Computed values

When gaseous Te(NH2)(NEt2) (name: amido(diethylamido)tellurium) is calculated with binary-encounter-Bethe (BEB) theory on Hartree-Fock orbitals with an ωB97M-V threshold (remark: not checked against measurements), the total electron-impact ionization cross section at 50 eV is 19.2 Å², the total electron-impact ionization cross section at 70 eV is 20.1 Å², the total electron-impact ionization cross section at 100 eV is 19.4 Å², the total electron-impact ionization cross section at 200 eV is 15.2 Å², the total electron-impact ionization cross section at 500 eV is 8.80 Å² and the total electron-impact ionization cross section at 1000 eV is 5.31 Å².
When gaseous Al(NH3) (name: amminealuminium) is calculated with binary-encounter-Bethe (BEB) theory on G0W0 levels//ωB97X-D3(BJ) (remark: not checked against measurements; a structure keeps a stray imaginary mode), the total electron-impact ionization cross section at 50 eV is 8.99 Å², the total electron-impact ionization cross section at 70 eV is 8.49 Å², the total electron-impact ionization cross section at 100 eV is 7.57 Å², the total electron-impact ionization cross section at 200 eV is 5.39 Å², the total electron-impact ionization cross section at 500 eV is 2.94 Å² and the total electron-impact ionization cross section at 1000 eV is 1.73 Å².
We ran binary-encounter-Bethe (BEB) theory on G0W0 levels//ωB97X-D3(BJ) on gaseous Si(NEt2) (name: (diethylamido)silicon) (remark: not checked against measurements) and found that its total electron-impact ionization cross section at 50 eV is 17.6 Å², its total electron-impact ionization cross section at 70 eV is 18.1 Å², its total electron-impact ionization cross section at 100 eV is 17.3 Å², its total electron-impact ionization cross section at 200 eV is 13.3 Å², its total electron-impact ionization cross section at 500 eV is 7.65 Å² and its total electron-impact ionization cross section at 1000 eV is 4.60 Å².
When gaseous BaBr (name: barium monobromide) is calculated with binary-encounter-Bethe (BEB) theory on G0W0 levels//ωB97X-D3(BJ) (remark: not checked against measurements; too low, as an outer core shell is left out), the total electron-impact ionization cross section at 50 eV is 11.4 Å², the total electron-impact ionization cross section at 70 eV is 10.4 Å², the total electron-impact ionization cross section at 100 eV is 9.08 Å², the total electron-impact ionization cross section at 200 eV is 6.20 Å², the total electron-impact ionization cross section at 500 eV is 3.26 Å² and the total electron-impact ionization cross section at 1000 eV is 1.89 Å².
When gaseous Sr(allyl) (name: (allyl)strontium) is calculated with binary-encounter-Bethe (BEB) theory on G0W0 levels//ωB97X-D3(BJ) (remark: not checked against measurements), the total electron-impact ionization cross section at 50 eV is 14.2 Å², the total electron-impact ionization cross section at 70 eV is 13.8 Å², the total electron-impact ionization cross section at 100 eV is 12.6 Å², the total electron-impact ionization cross section at 200 eV is 9.19 Å², the total electron-impact ionization cross section at 500 eV is 5.10 Å² and the total electron-impact ionization cross section at 1000 eV is 3.02 Å².
We ran binary-encounter-Bethe (BEB) theory on G0W0 levels//ωB97X-D3(BJ) on gaseous ZrCl2(NEtMe) (name: dichloro(ethylmethylamido)zirconium) (remark: not checked against measurements) and found that its total electron-impact ionization cross section at 50 eV is 22.2 Å², its total electron-impact ionization cross section at 70 eV is 23.1 Å², its total electron-impact ionization cross section at 100 eV is 22.2 Å², its total electron-impact ionization cross section at 200 eV is 17.3 Å², its total electron-impact ionization cross section at 500 eV is 10.0 Å² and its total electron-impact ionization cross section at 1000 eV is 6.04 Å².
We ran binary-encounter-Bethe (BEB) theory on G0W0 levels//ωB97X-D3(BJ) on gaseous InMe(OtBu) (name: (tert-butoxo)(methyl)indium) (remark: not checked against measurements) and found that its total electron-impact ionization cross section at 50 eV is 20.6 Å², its total electron-impact ionization cross section at 70 eV is 21.8 Å², its total electron-impact ionization cross section at 100 eV is 21.3 Å², its total electron-impact ionization cross section at 200 eV is 17.1 Å², its total electron-impact ionization cross section at 500 eV is 10.2 Å² and its total electron-impact ionization cross section at 1000 eV is 6.25 Å².
When gaseous Ge(dmamp)2 (name: bis(1-dimethylamino-2-methyl-2-propoxo)germanium) is calculated with binary-encounter-Bethe (BEB) theory on G0W0 levels//ωB97X-D3(BJ) (remark: not checked against measurements), the total electron-impact ionization cross section at 50 eV is 45.9 Å², the total electron-impact ionization cross section at 70 eV is 48.5 Å², the total electron-impact ionization cross section at 100 eV is 47.1 Å², the total electron-impact ionization cross section at 200 eV is 37.3 Å², the total electron-impact ionization cross section at 500 eV is 21.8 Å² and the total electron-impact ionization cross section at 1000 eV is 13.2 Å².
When gaseous Hf(MeCp)2(OMe) (name: methoxobis(methylcyclopentadienyl)hafnium) is calculated with binary-encounter-Bethe (BEB) theory on G0W0 levels//ωB97X-D3(BJ) (remark: not checked against measurements), the total electron-impact ionization cross section at 50 eV is 39.8 Å², the total electron-impact ionization cross section at 70 eV is 41.4 Å², the total electron-impact ionization cross section at 100 eV is 39.9 Å², the total electron-impact ionization cross section at 200 eV is 31.3 Å², the total electron-impact ionization cross section at 500 eV is 18.2 Å² and the total electron-impact ionization cross section at 1000 eV is 11.0 Å².
We ran binary-encounter-Bethe (BEB) theory on G0W0 levels//ωB97X-D3(BJ) on gaseous SiCl2(PMe3) (name: dichloro(trimethylphosphine)silicon) (remark: not checked against measurements) and found that its total electron-impact ionization cross section at 50 eV is 23.8 Å², its total electron-impact ionization cross section at 70 eV is 24.3 Å², its total electron-impact ionization cross section at 100 eV is 22.9 Å², its total electron-impact ionization cross section at 200 eV is 17.4 Å², its total electron-impact ionization cross section at 500 eV is 9.83 Å² and its total electron-impact ionization cross section at 1000 eV is 5.86 Å².
When gaseous IrCp (name: (cyclopentadienyl)iridium) is calculated with binary-encounter-Bethe (BEB) theory on G0W0 levels//ωB97X-D3(BJ) (remark: not checked against measurements), the total electron-impact ionization cross section at 50 eV is 20.8 Å², the total electron-impact ionization cross section at 70 eV is 21.4 Å², the total electron-impact ionization cross section at 100 eV is 20.4 Å², the total electron-impact ionization cross section at 200 eV is 16.0 Å², the total electron-impact ionization cross section at 500 eV is 9.27 Å² and the total electron-impact ionization cross section at 1000 eV is 5.60 Å².
When gaseous HfI(NMe2)2 (name: bis(dimethylamido)iodohafnium) is calculated with binary-encounter-Bethe (BEB) theory on G0W0 levels//ωB97X-D3(BJ) (remark: not checked against measurements), the total electron-impact ionization cross section at 50 eV is 27.6 Å², the total electron-impact ionization cross section at 70 eV is 28.3 Å², the total electron-impact ionization cross section at 100 eV is 26.8 Å², the total electron-impact ionization cross section at 200 eV is 20.6 Å², the total electron-impact ionization cross section at 500 eV is 11.8 Å² and the total electron-impact ionization cross section at 1000 eV is 7.12 Å².
When gaseous Rh(NMe2) (name: (dimethylamido)rhodium) is calculated with binary-encounter-Bethe (BEB) theory on G0W0 levels//ωB97X-D3(BJ) (remark: not checked against measurements), the total electron-impact ionization cross section at 50 eV is 17.4 Å², the total electron-impact ionization cross section at 70 eV is 18.0 Å², the total electron-impact ionization cross section at 100 eV is 17.4 Å², the total electron-impact ionization cross section at 200 eV is 13.8 Å², the total electron-impact ionization cross section at 500 eV is 8.13 Å² and the total electron-impact ionization cross section at 1000 eV is 4.94 Å².
When gaseous HfCl2(NEt2) (name: dichloro(diethylamido)hafnium) is calculated with binary-encounter-Bethe (BEB) theory on G0W0 levels//ωB97X-D3(BJ) (remark: not checked against measurements), the total electron-impact ionization cross section at 50 eV is 24.7 Å², the total electron-impact ionization cross section at 70 eV is 25.7 Å², the total electron-impact ionization cross section at 100 eV is 24.7 Å², the total electron-impact ionization cross section at 200 eV is 19.3 Å², the total electron-impact ionization cross section at 500 eV is 11.2 Å² and the total electron-impact ionization cross section at 1000 eV is 6.72 Å².
When gaseous SbEt2 (name: diethylantimony) is calculated with binary-encounter-Bethe (BEB) theory on G0W0 levels//ωB97X-D3(BJ) (remark: not checked against measurements), the total electron-impact ionization cross section at 50 eV is 17.3 Å², the total electron-impact ionization cross section at 70 eV is 17.6 Å², the total electron-impact ionization cross section at 100 eV is 16.6 Å², the total electron-impact ionization cross section at 200 eV is 12.6 Å², the total electron-impact ionization cross section at 500 eV is 7.14 Å² and the total electron-impact ionization cross section at 1000 eV is 4.26 Å².
When gaseous MoO(NMe2)2 (name: bis(dimethylamido)oxomolybdenum) is calculated with binary-encounter-Bethe (BEB) theory on G0W0 levels//ωB97X-D3(BJ) (remark: not checked against measurements), the total electron-impact ionization cross section at 50 eV is 23.5 Å², the total electron-impact ionization cross section at 70 eV is 24.8 Å², the total electron-impact ionization cross section at 100 eV is 24.1 Å², the total electron-impact ionization cross section at 200 eV is 19.3 Å², the total electron-impact ionization cross section at 500 eV is 11.4 Å² and the total electron-impact ionization cross section at 1000 eV is 6.90 Å².